Computed values

4H-CSi, V_Si, in its lowest form at each charge / r2SCAN (remark: its two charges lie on unlike sites or axes; not checked against measurements) / (-2/-1) thermodynamic transition level above the valence band edge 1.98 eV / pressure coefficient of ε(-1/-2) − EV 7 meV/GPa / linear pressure coefficient of E_CBM − ε(-1/-2) -4 meV/GPa
monoclinic HfO2 (P21/c), interstitial Rh, net spin 0 μB at charge +3 and 1 μB at charge +2 / DD-r2SCAN / (+2/+3) thermodynamic transition level above the valence band edge 1.63 eV / (+2/+3) thermodynamic transition level below the conduction band edge 4.95 eV
2H-S2W (P63/mmc), Ga_W / HSE06 (remark: a lower state may be missing; not checked against measurements) / (-1/0) thermodynamic transition level above the valence band edge 0.45 eV / (-1/0) thermodynamic transition level below the conduction band edge 1.14 eV / (-2/-1) thermodynamic transition level above the valence band edge 0.95 eV / (-2/-1) thermodynamic transition level below the conduction band edge 0.64 eV
beta-N4Si3, H_i / r2SCAN with HSE06 band edges (remark: a lower state may be missing; the host's gap may be too narrow) / (-1/+1) thermodynamic transition level above the valence band edge 3.36 eV / (-1/+1) thermodynamic transition level below the conduction band edge 2.41 eV
HfZrO4 (Cmmm), C on O's site, on the 4g site with 1 Hf + 2 Zr neighbours at a mean 2.10 Å / DD-RSH-CAM / (-1/+4) thermodynamic transition level above the valence band edge 3.67 eV / (-1/+4) thermodynamic transition level below the conduction band edge 2.78 eV / (-2/-1) thermodynamic transition level above the valence band edge 3.93 eV / (-2/-1) thermodynamic transition level below the conduction band edge 2.52 eV